DFT results

## system of two uncharged Ru atoms in free space, lowest-energy electronic solution found
scalar-relativistic r2SCAN results
energy of the next electron configuration found above the lowest at 1.4 Å separation: 0.40 eV
energy of the next electron configuration found above the lowest at 1.5 Å separation: 0.59 eV
energy of the next electron configuration found above the lowest at 1.6 Å separation: 0.67 eV
energy of the next electron configuration found above the lowest at 1.8 Å separation: 0.15 eV
energy of the next electron configuration found above the lowest at 2 Å separation: 0.33 eV

## an isolated pair of neutral Li and Sr atoms, lowest electronic state found
scalar-relativistic r2SCAN results
energy of the next electron configuration found above the lowest at 2 Å separation: 0.21 eV
energy of the next electron configuration found above the lowest at 2.2 Å separation: 0.44 eV
energy of the next electron configuration found above the lowest at 2.4 Å separation: 0.38 eV
energy of the next electron configuration found above the lowest at 2.6 Å separation: 0.08 eV
energy of the next electron configuration found above the lowest at 2.8 Å separation: 0.16 eV
energy of the next electron configuration found above the lowest at 3 Å separation: 0.34 eV

## P–Cr pair (neutral atoms, isolated), lowest-energy electronic solution found
scalar-relativistic r2SCAN results
energy of the next electron configuration found above the lowest at 1 Å separation: 0.20 eV
energy of the next electron configuration found above the lowest at 1.1 Å separation: 0.04 eV
energy of the next electron configuration found above the lowest at 1.2 Å separation: 0.01 eV
energy of the next electron configuration found above the lowest at 1.3 Å separation: 0.24 eV
energy of the next electron configuration found above the lowest at 1.4 Å separation: 0.86 eV

## Zr–Pt pair (neutral atoms, isolated), lowest-energy electronic solution found
scalar-relativistic r2SCAN results
energy of the next electron configuration found above the lowest at 0.8 Å separation: 0.88 eV
energy of the next electron configuration found above the lowest at 0.9 Å separation: 0.92 eV
energy of the next electron configuration found above the lowest at 1 Å separation: 0.81 eV
energy of the next electron configuration found above the lowest at 1.1 Å separation: 0.61 eV
energy of the next electron configuration found above the lowest at 1.2 Å separation: 0.32 eV
energy of the next electron configuration found above the lowest at 1.3 Å separation: 0.02 eV

## F–Cr pair (neutral atoms, isolated), lowest-energy electronic solution found
scalar-relativistic r2SCAN results
energy of the next electron configuration found above the lowest at 0.45 Å separation: 0.58 eV
energy of the next electron configuration found above the lowest at 0.6 Å separation: 0.79 eV
energy of the next electron configuration found above the lowest at 0.7 Å separation: 0.70 eV
energy of the next electron configuration found above the lowest at 0.8 Å separation: 0.40 eV
energy of the next electron configuration found above the lowest at 0.9 Å separation: 0.30 eV
energy of the next electron configuration found above the lowest at 1 Å separation: 0.40 eV

## Mg–Hf pair (neutral atoms, isolated), lowest-energy electronic solution found
scalar-relativistic r2SCAN results
energy of the next electron configuration found above the lowest at 2.2 Å separation: 0.11 eV
energy of the next electron configuration found above the lowest at 2.4 Å separation: 0.03 eV
energy of the next electron configuration found above the lowest at 2.6 Å separation: 0.13 eV
energy of the next electron configuration found above the lowest at 2.8 Å separation: 0.23 eV

## an isolated pair of neutral Ni and Se atoms, lowest electronic state found
scalar-relativistic r2SCAN results
energy of the next electron configuration found above the lowest at 0.35 Å separation: 0.42 eV
energy of the next electron configuration found above the lowest at 0.4 Å separation: 0.67 eV
energy of the next electron configuration found above the lowest at 0.45 Å separation: 0.05 eV
energy of the next electron configuration found above the lowest at 1 Å separation: 0.03 eV
energy of the next electron configuration found above the lowest at 1.1 Å separation: 0.01 eV
energy of the next electron configuration found above the lowest at 1.2 Å separation: 0.70 eV

## an isolated pair of neutral Ga and Cs atoms, lowest electronic state found
scalar-relativistic r2SCAN results
energy of the next electron configuration found above the lowest at 0.3 Å separation: 0.62 eV
energy of the next electron configuration found above the lowest at 0.35 Å separation: 0.69 eV
energy of the next electron configuration found above the lowest at 0.4 Å separation: 0.64 eV
energy of the next electron configuration found above the lowest at 0.45 Å separation: 0.50 eV
energy of the next electron configuration found above the lowest at 0.6 Å separation: 0.38 eV
energy of the next electron configuration found above the lowest at 0.7 Å separation: 0.03 eV

## Na–Fe pair (neutral atoms, isolated), lowest-energy electronic solution found
scalar-relativistic r2SCAN results
energy of the next electron configuration found above the lowest at 2.2 Å separation: 0.07 eV
energy of the next electron configuration found above the lowest at 2.4 Å separation: 0.01 eV

## Ru–W pair (neutral atoms, isolated), lowest-energy electronic solution found
scalar-relativistic r2SCAN results
energy of the next electron configuration found above the lowest at 1.5 Å separation: 0.42 eV
energy of the next electron configuration found above the lowest at 1.6 Å separation: 0.26 eV
energy of the next electron configuration found above the lowest at 1.8 Å separation: 0.04 eV
energy of the next electron configuration found above the lowest at 2 Å separation: 0.18 eV

## an isolated pair of neutral Sn and Hg atoms, lowest electronic state found
scalar-relativistic r2SCAN results
energy of the next electron configuration found above the lowest at 0.4 Å separation: 0.05 eV
energy of the next electron configuration found above the lowest at 0.6 Å separation: 0.41 eV
energy of the next electron configuration found above the lowest at 1.2 Å separation: 0.88 eV
energy of the next electron configuration found above the lowest at 1.3 Å separation: 0.49 eV
energy of the next electron configuration found above the lowest at 1.8 Å separation: 0.96 eV
energy of the next electron configuration found above the lowest at 2 Å separation: 0.95 eV

## an isolated pair of neutral Sc and As atoms, lowest electronic state found
scalar-relativistic r2SCAN results
energy of the next electron configuration found above the lowest at 2 Å separation: 0.64 eV
energy of the next electron configuration found above the lowest at 2.2 Å separation: 0.60 eV

## K–Se pair (neutral atoms, isolated), lowest-energy electronic solution found
scalar-relativistic r2SCAN results
energy of the next electron configuration found above the lowest at 0.2 Å separation: 0.74 eV
energy of the next electron configuration found above the lowest at 0.25 Å separation: 0.53 eV
energy of the next electron configuration found above the lowest at 0.4 Å separation: 0.90 eV
energy of the next electron configuration found above the lowest at 0.45 Å separation: 0.02 eV
energy of the next electron configuration found above the lowest at 0.5 Å separation: 0.22 eV
energy of the next electron configuration found above the lowest at 0.6 Å separation: 0.01 eV

## Sr–Sb pair (neutral atoms, isolated), lowest-energy electronic solution found
scalar-relativistic r2SCAN results
energy of the next electron configuration found above the lowest at 2.2 Å separation: 0.91 eV
energy of the next electron configuration found above the lowest at 2.4 Å separation: 0.24 eV
energy of the next electron configuration found above the lowest at 2.6 Å separation: 0.25 eV
energy of the next electron configuration found above the lowest at 2.8 Å separation: 0.50 eV

## Ge–Ir pair (neutral atoms, isolated), lowest-energy electronic solution found
scalar-relativistic r2SCAN results
energy of the next electron configuration found above the lowest at 0.35 Å separation: 0.35 eV
energy of the next electron configuration found above the lowest at 0.45 Å separation: 0.70 eV
energy of the next electron configuration found above the lowest at 0.5 Å separation: 0.94 eV
energy of the next electron configuration found above the lowest at 1.1 Å separation: 0.43 eV
energy of the next electron configuration found above the lowest at 1.5 Å separation: 0.80 eV
energy of the next electron configuration found above the lowest at 1.6 Å separation: 0.29 eV

## Sr–Ru pair (neutral atoms, isolated), lowest-energy electronic solution found
scalar-relativistic r2SCAN results
energy of the next electron configuration found above the lowest at 0.35 Å separation: 0.89 eV
energy of the next electron configuration found above the lowest at 0.45 Å separation: 0.89 eV
energy of the next electron configuration found above the lowest at 0.6 Å separation: 0.68 eV
energy of the next electron configuration found above the lowest at 1.8 Å separation: 0.27 eV
energy of the next electron configuration found above the lowest at 2 Å separation: 0.63 eV
energy of the next electron configuration found above the lowest at 2.2 Å separation: 0.40 eV

## Cl–Ca pair (neutral atoms, isolated), lowest-energy electronic solution found
scalar-relativistic r2SCAN results
energy of the next electron configuration found above the lowest at 0.15 Å separation: 0.27 eV
energy of the next electron configuration found above the lowest at 0.2 Å separation: 0.50 eV
energy of the next electron configuration found above the lowest at 0.25 Å separation: 0.82 eV
energy of the next electron configuration found above the lowest at 0.35 Å separation: 0.61 eV
energy of the next electron configuration found above the lowest at 0.4 Å separation: 0.12 eV
energy of the next electron configuration found above the lowest at 0.45 Å separation: 0.67 eV

## system of two uncharged Ba atoms in free space, lowest-energy electronic solution found
scalar-relativistic r2SCAN results
energy of the next electron configuration found above the lowest at 1.8 Å separation: 0.22 eV
energy of the next electron configuration found above the lowest at 2 Å separation: 0.16 eV
energy of the next electron configuration found above the lowest at 2.2 Å separation: 0.46 eV
energy of the next electron configuration found above the lowest at 2.4 Å separation: 0.42 eV
energy of the next electron configuration found above the lowest at 2.6 Å separation: 0.44 eV
energy of the next electron configuration found above the lowest at 2.8 Å separation: 0.32 eV

## As–Sr pair (neutral atoms, isolated), lowest-energy electronic solution found
scalar-relativistic r2SCAN results
energy of the next electron configuration found above the lowest at 0.4 Å separation: 0.07 eV
energy of the next electron configuration found above the lowest at 0.6 Å separation: 0.47 eV
energy of the next electron configuration found above the lowest at 0.7 Å separation: 0.24 eV
energy of the next electron configuration found above the lowest at 0.8 Å separation: 1 eV
energy of the next electron configuration found above the lowest at 1 Å separation: 0.77 eV
energy of the next electron configuration found above the lowest at 1.1 Å separation: 0.15 eV

## B–Au pair (neutral atoms, isolated), lowest-energy electronic solution found
scalar-relativistic r2SCAN results
energy of the next electron configuration found above the lowest at 0.6 Å separation: 0.98 eV
energy of the next electron configuration found above the lowest at 0.7 Å separation: 0.63 eV

## an isolated pair of neutral Kr and Tl atoms, lowest electronic state found
scalar-relativistic r2SCAN results
energy of the next electron configuration found above the lowest at 0.9 Å separation: 0.91 eV
energy of the next electron configuration found above the lowest at 2.8 Å separation: 0.96 eV
energy of the next electron configuration found above the lowest at 3 Å separation: 0.70 eV
energy of the next electron configuration found above the lowest at 3.25 Å separation: 0.45 eV
energy of the next electron configuration found above the lowest at 3.5 Å separation: 0.28 eV

## Mg–Rb pair (neutral atoms, isolated), lowest-energy electronic solution found
scalar-relativistic r2SCAN results
energy of the next electron configuration found above the lowest at 0.7 Å separation: 0.06 eV
energy of the next electron configuration found above the lowest at 0.8 Å separation: 0.46 eV
energy of the next electron configuration found above the lowest at 0.9 Å separation: 0.38 eV
energy of the next electron configuration found above the lowest at 1 Å separation: 0.02 eV
energy of the next electron configuration found above the lowest at 1.1 Å separation: 0.32 eV
energy of the next electron configuration found above the lowest at 1.2 Å separation: 0.46 eV

## In–Os pair (neutral atoms, isolated), lowest-energy electronic solution found
scalar-relativistic r2SCAN results
energy of the next electron configuration found above the lowest at 0.4 Å separation: 0.21 eV
energy of the next electron configuration found above the lowest at 0.45 Å separation: 0.46 eV
energy of the next electron configuration found above the lowest at 1 Å separation: 0.62 eV
energy of the next electron configuration found above the lowest at 1.1 Å separation: 0.68 eV
energy of the next electron configuration found above the lowest at 1.2 Å separation: 0.93 eV
energy of the next electron configuration found above the lowest at 1.4 Å separation: 0.94 eV

## Al–Xe pair (neutral atoms, isolated), lowest-energy electronic solution found
scalar-relativistic r2SCAN results
energy of the next electron configuration found above the lowest at 0.25 Å separation: 0.43 eV
energy of the next electron configuration found above the lowest at 0.3 Å separation: 0.44 eV
energy of the next electron configuration found above the lowest at 0.35 Å separation: 0.06 eV
energy of the next electron configuration found above the lowest at 0.4 Å separation: 0.30 eV
energy of the next electron configuration found above the lowest at 0.45 Å separation: 0.08 eV
energy of the next electron configuration found above the lowest at 0.5 Å separation: 0.79 eV

## an isolated pair of neutral Cu and Pd atoms, lowest electronic state found
scalar-relativistic r2SCAN results
energy of the next electron configuration found above the lowest at 2 Å separation: 0.37 eV
energy of the next electron configuration found above the lowest at 2.2 Å separation: 0.33 eV

## system of two uncharged Rh atoms in free space, lowest-energy electronic solution found
scalar-relativistic r2SCAN results
energy of the next electron configuration found above the lowest at 0.35 Å separation: 0.22 eV
energy of the next electron configuration found above the lowest at 0.45 Å separation: 0.78 eV
energy of the next electron configuration found above the lowest at 0.5 Å separation: 0.55 eV
energy of the next electron configuration found above the lowest at 0.6 Å separation: 0.15 eV
energy of the next electron configuration found above the lowest at 0.7 Å separation: 0.72 eV
energy of the next electron configuration found above the lowest at 0.8 Å separation: 0.51 eV

## Be–Mg pair (neutral atoms, isolated), lowest-energy electronic solution found
scalar-relativistic r2SCAN results
energy of the next electron configuration found above the lowest at 1.8 Å separation: 0.72 eV
energy of the next electron configuration found above the lowest at 2 Å separation: 0.15 eV
energy of the next electron configuration found above the lowest at 2.2 Å separation: 0.21 eV
energy of the next electron configuration found above the lowest at 2.4 Å separation: 0.52 eV
energy of the next electron configuration found above the lowest at 2.6 Å separation: 0.79 eV

## I–Ir pair (neutral atoms, isolated), lowest-energy electronic solution found
scalar-relativistic r2SCAN results
energy of the next electron configuration found above the lowest at 0.6 Å separation: 0.37 eV
energy of the next electron configuration found above the lowest at 0.7 Å separation: 0.96 eV
energy of the next electron configuration found above the lowest at 1.2 Å separation: 0.12 eV
energy of the next electron configuration found above the lowest at 1.3 Å separation: 0.67 eV
energy of the next electron configuration found above the lowest at 1.4 Å separation: 0.91 eV
energy of the next electron configuration found above the lowest at 1.5 Å separation: 0.92 eV

## an isolated pair of neutral Ge and Ta atoms, lowest electronic state found
scalar-relativistic r2SCAN results
energy of the next electron configuration found above the lowest at 1.6 Å separation: 0.79 eV
energy of the next electron configuration found above the lowest at 1.8 Å separation: 0.45 eV
energy of the next electron configuration found above the lowest at 2 Å separation: 0.01 eV
energy of the next electron configuration found above the lowest at 2.2 Å separation: 0.05 eV

## N–Lu pair (neutral atoms, isolated), lowest-energy electronic solution found
scalar-relativistic r2SCAN results
energy of the next electron configuration found above the lowest at 0.2 Å separation: 0.10 eV
energy of the next electron configuration found above the lowest at 0.25 Å separation: 0.87 eV
energy of the next electron configuration found above the lowest at 0.3 Å separation: 0.92 eV
energy of the next electron configuration found above the lowest at 0.35 Å separation: 0.85 eV
energy of the next electron configuration found above the lowest at 0.4 Å separation: 0.76 eV
energy of the next electron configuration found above the lowest at 0.45 Å separation: 0.68 eV

## Fe–Nb pair (neutral atoms, isolated), lowest-energy electronic solution found
scalar-relativistic r2SCAN results
energy of the next electron configuration found above the lowest at 0.35 Å separation: 0.90 eV
energy of the next electron configuration found above the lowest at 0.45 Å separation: 0.86 eV
energy of the next electron configuration found above the lowest at 0.5 Å separation: 0.50 eV
energy of the next electron configuration found above the lowest at 0.6 Å separation: 0.19 eV
energy of the next electron configuration found above the lowest at 0.7 Å separation: 0.36 eV
energy of the next electron configuration found above the lowest at 0.8 Å separation: 0.34 eV

## an isolated pair of neutral Rb and Xe atoms, lowest electronic state found
scalar-relativistic r2SCAN results
energy of the next electron configuration found above the lowest at 0.35 Å separation: 0.19 eV
energy of the next electron configuration found above the lowest at 0.4 Å separation: 0.15 eV
energy of the next electron configuration found above the lowest at 0.45 Å separation: 0.01 eV
energy of the next electron configuration found above the lowest at 0.5 Å separation: 0.21 eV
energy of the next electron configuration found above the lowest at 0.6 Å separation: 0.21 eV
energy of the next electron configuration found above the lowest at 1 Å separation: 0.58 eV